Simulation summary

formula, symmetry, system, functional, remark, result
reaction Al(CH3)3* → Al(CH3)2* + CH3* on Al-terminated RuAl(100) precovered with 1.9 tmm per nm², -, "1.07 nm² cell, tmm: trimethylenemethane", harmonic transition-state theory on rev-vdW-DF2, "this method missed its lab check on clean surfaces' barriers; may be too fast, as any rise to the separated fragments isn't counted", log₁₀ of the forward rate constant k_f (s⁻¹) at 200 °C 1.2; log₁₀ of the forward rate constant k_f (s⁻¹) at 300 °C 3.3; log₁₀ of the forward rate constant k_f (s⁻¹) at 400 °C 4.7; decadic logarithm of the reactive sticking coefficient at 300 °C in the absence of blocking by the layer -3.4
the reaction CH2CNH* → CH2CN* + H* on Ni-terminated δ-Ni2Si(100) (axes b < a < c), -, -, RPBE//rev-vdW-DF2, not checked against measurements, "energy change of the surface reaction, each species adsorbed on its own -0.03 eV"
the reaction Ta(N(CH3)2)5* → Ta(CH3NCH2)(N(CH3)2)4* + H* on Al-terminated Al3Ta(110), -, -, harmonic transition-state theory on r²SCAN+rVV10//rev-vdW-DF2, "the same calculation in rev-vdW-DF2 missed its lab check on barriers; the barrier may be too low, as DFT didn't follow the whole path", "log₁₀ of the forward rate constant k_f (s⁻¹) at 200 °C 1.2; log₁₀ of the forward rate constant k_f (s⁻¹) at 300 °C 3.3; log₁₀ of the forward rate constant k_f (s⁻¹) at 400 °C 4.8; common logarithm of the rate constant of the back reaction in s⁻¹ per site, at 300 °C and unit coverages 3.9; common logarithm of the reaction probability per molecule striking the surface from the gas at 300 °C -7.8"
dissociative electron attachment to gas-phase SnCl(NH₂) yielding Sn(NH₂)⁻ + Cl, -, -, B2GP-PLYP-D3(BJ)//ωB97X-D3(BJ), not checked against measurements, thermodynamic threshold energy at 0 K 3.57 eV
beta-silicon nitride, -, "Sc_Si, q = -1, defect density 1×10²⁰ cm⁻³, without phonon-carrier scattering, orientational average", PBEsol (partly with r²SCAN force constants) + T-matrix and Boltzmann transport, the same calculation in r2SCAN missed its lab check on dopants that give free carriers; the defect's scattering is probably a little low; this method makes the pure crystal's conductivity far too high, added lattice thermal resistivity Δ(1/κ_L) at 300 K 8.7 m K/kW
wurtzite GaN with 4.17% Yb on the cation sublattice, -, "zero stress, one Ga₄₆Yb₂N₄₈ special quasirandom structure (SQS), single-domain", r²SCAN+rVV10, not checked against measurements, C11 345 GPa; C12 136 GPa; C13 105 GPa; C33 372 GPa; C44 91 GPa
the reaction Mo(N(CH3)2)4(g) + 8/3 NH3(g) → Mo(s) + 10/3 N2(g) + 8 CH4(g), -, -, r²SCAN+rVV10//rev-vdW-DF2, "this method missed its lab check, putting depositions too far uphill", "ΔE_elec of reaction -3.61 eV; reaction free energy ΔG(T = 200 °C, p_i = 1 bar for each gas) -9.33 eV; reaction free energy ΔG(T = 300 °C, p_i = 1 bar for each gas) -10.37 eV; reaction free energy ΔG(T = 400 °C, p_i = 1 bar for each gas) -11.40 eV"
amorphous TiO₂ film surface with an areal OH density of 4.1/nm², -, "reaction O-H* + HfI4 → O-HfI3* + HI, 1.46 nm² of surface per supercell", rev-vdW-DF2//r²SCAN+rVV10, r2SCAN+rVV10 missed its lab check on barriers; one patch of a glass that a learned potential made, activation barrier relative to the adsorbed state 0.55 eV; transition-state energy relative to the separated reactants -1.29 eV
"BCl3 adsorbed on fluorinated wurtzite ZnO(10-10), with 11.9 F per nm²", -, "coverage 0.75 per nm², reacted: split into BCl2 (on O) and Cl (on Zn), 1 B-Cl bond opened", ωB97M-V//r²SCAN+rVV10, "not checked against measurements; the surface is metastable, as it has a lower form; other products may be lower", adsorption energy of the reacted state relative to the gas-phase molecule (negative if exothermic) -2.05 eV
Al(C₂H₅)₃(a) → Al(C₂H₅)₂(a) + C₂H₅(a) at the Al-terminated Al₃Ti(110) surface, -, -, optB88-vdW//rev-vdW-DF2, "the same calculation in rev-vdW-DF2 missed its lab check; it probably has a faster way to split; no saddle, as the path falls straight to the products; a reactant or product has no intact minimum; further bonds break past the saddle", "top of the proposed energy profile, with the gas-phase reactant as the zero of energy -1.09 eV"
"EtCOOH adsorbed on bare Ge(100), with buckled dimers (p(2×2))", -, 0.78 intact molecules per nm², r²SCAN+rVV10, this method missed its lab check, "adsorption energy, defined as E(adsorbate/surface) − E(surface) − E(free adsorbate) -1.06 eV"
4H-silicon carbide, P6₃mc, "F_C-Va_Si associate, 4H polytype, charge -2, spin 1/2, on the hexagonal site of Si and the quasi-cubic site of C, about C1 symmetry, nucleus: Si with 4 C at 1.84 to 1.89 Å, 1.84 Å from the atom with the most spin", PBEsol on HSE06 geometries, -, atomic spin population (Voronoi partitioning) 0.012 electrons
complex of one oxygen vacancy and 2 hydrogen atoms near the a-Al₂O₃/a-InGaZnO₄ interface, -, at a depth of 1.6 Å in amorphous InGaZnO₄ from interface 2, HSE06, one site in one model; includes a wider rearrangement of the stack; a lower structure may be missing; the passivant doesn't stay bonded at the defect; a nearby site is lower; a lower state of another sort isn't counted; an unsure charge correction; not checked against measurements, "binding energy of 2 H atoms relative to separate interstitials 4.7 Å into amorphous InGaZnO₄ (positive if bound), Fermi level at the amorphous InGaZnO₄ valence-band edge -1.59 eV; energy gained by binding 2 separate interstitial H atoms from 4.7 Å into a-InGaZnO₄ (positive if bound), E_F at the middle of the a-InGaZnO₄ band gap -1.59 eV"
bare Rh(111) surface, -, "surface Rh atom (bonded to 9 Rh, and to N of the adsorbate; 0.1 Å above the adsorbate-free surface's top heavy atom; one of 4 alike) beside reacted Sn(NMe2)4 (split into C6H18N3Sn (on Rh) and C2H6N (on Rh)), adsorbed at a surface density of 1.01 × 10¹⁴ per cm²", r²SCAN ΔSCF on r²SCAN+rVV10 geometries, "its lab check passed, but had no case like this; other products may be lower", "Rh 3d5/2 BE (vs. E_F, one-point calibration to experiment) 307.09 eV; XPS chemical shift of Rh 3d5/2 from the substrate component -0.13 eV; initial-state part of BE(Rh 3d5/2) − BE(substrate Rh 3d5/2) -0.27 eV; relaxation contribution to the Rh 3d5/2 chemical shift with respect to the substrate peak 0.14 eV"
gaseous Rh(NO), -, name: nitrosylrhodium, ωB97M-V//ωB97X-D3(BJ), -, weight of Rh-centered 4d orbitals in the vertical-ionization hole orbital 71 %; weight of Rh-centered 5s orbitals in the vertical-ionization hole orbital 16 %; weight of N-centered 2s orbitals in the vertical-ionization hole orbital 5 %; RMS radius of the vertically ionized orbital 1.3 Å
"InGaZnO₄ (amorphous, low density, 4.75 g/cm³)", -, "O atom (bonded to 1 In and 3 Zn; 3.18 Å from the defect) at interstitial H (charge -1; as a hydroxyl; nearest metals In at 2.5 Å, Zn at 2.6 Å, In at 2.8 Å, Zn at 2.8 Å and Zn at 2.8 Å)", HSE06 on r²SCAN geometries, "such values missed their lab check; a learned potential made the glass; metals trap two of the electrons, and in HSE06 such forms are almost never as stable as charge +1; includes a lasting rearrangement of the glass; the sign means little, as η is near 1", ¹⁷O quadrupolar coupling constant C_Q -3.02 MHz